First-principles data

α-cristobalite SiO2(101) with 4.9 single silanols per nm², band of the torsion of OH bonded to Hf (mixed with the antisymmetric Zr-Cl stretch of Cl bonded to Zr; one mode per cell) at the reacting site after the step Hf-O-H* + ZrCl4 → Hf-O-ZrCl3* + HCl (earlier: HfCl4 binds at O-H and loses Cl as HCl, then H2O replaces the grafted group's Cl with OH, releasing HCl (three times)), 1.6 nm² cell / rev-vdW-DF2 (remark: not checked against measurements; the product may have lower forms; less sure, as it couples to atoms that were held) / IR band intensity per simulation cell (electric field along the surface normal) 6.6 km/mol
clean Si(001)-2×1, band of the scissor of BH2 bonded to Si and Sn (one mode per cell) at the reacting site after the step BH3(g) → BH2* + H* (at the two atoms of one dimer (bare Si and bare Sn)), 2.4 nm² cell / rev-vdW-DF2 (remark: not checked against measurements; the product may have lower forms) / IR band intensity per simulation cell (electric field along the surface normal) 10 km/mol